First-principles data

Compound	Case	Method	Remark	Result
phosphorus vacancy near the interface of HfO2 with the In-terminated (001) surface of InP	4.9 Å into the InP from interface 2, the lower cation-terminated (001) face of InP against HfO2, at a site bonded to 4 In	HISS	one site in one model; a metastable level in HSE06; the same calculation in HSE06 missed its lab check	thermodynamic charge-state transition energy (+1/0) from the valence band top of InP 1.33 eV; thermodynamic charge-state transition energy (0/-1) from the valence band top of InP 0.98 eV
a P vacancy with added H near the interface of Al2O3 on In-terminated InP(001)	2.0 Å into the InP from interface 1, the upper cation-terminated (001) face of InP against Al2O3	TASK	one site in one model; includes a wider rearrangement of the stack; its depth differs with its charge; the same calculation in HSE06 missed its lab check	thermodynamic charge-state transition energy (0/-1) from the valence band top of InP 1.37 eV; thermodynamic charge-state transition energy (-1/-2) from the valence band top of InP 1.64 eV